Simulation summary

HfSiO4 (I41/amd), P on Si's site next to Ti on Hf's site, charge 0, C2v symmetry | RPBE at r²SCAN's lattice | average P–O bond length over 4 bonds to the defect P: 1.547 Å